Q: What does r²SCAN + T-matrix and Boltzmann transport give for Ni on Si's site in 3C-SiC [F-43m] (charge +2, no free-carrier scattering, 1e20 defects/cm³) (remark: this method missed its lab check on dopants that give free carriers; the defect's scattering is probably a little low)?
A: The average rate of phonon scattering by defects at 2 THz is 0.25 ns⁻¹, the average rate of phonon scattering by defects at 3 THz is 1.4 ns⁻¹, the average rate of phonon scattering by defects at 4 THz is 6.0 ns⁻¹, the average rate of phonon scattering by defects at 6 THz is 220 ns⁻¹, the average rate of phonon scattering by defects at 8 THz is 100 ns⁻¹ and the average rate of phonon scattering by defects at 12 THz is 91 ns⁻¹.

Task: estimate the r²SCAN + T-matrix and Boltzmann transport result for substitutional Gd in cubic diamond (carbon) (1E20 defects/cc, defect charge -1, free-carrier scattering off) (remark: this method missed its lab check on dopants that give free carriers).
Answer: average rate of phonon scattering by defects at 4 THz 110 ns⁻¹, average rate of phonon scattering by defects at 6 THz 28 ns⁻¹, average rate of phonon scattering by defects at 8 THz 37 ns⁻¹, average rate of phonon scattering by defects at 12 THz 91 ns⁻¹, average rate of phonon scattering by defects at 16 THz 170 ns⁻¹ and average rate of phonon scattering by defects at 24 THz 150 ns⁻¹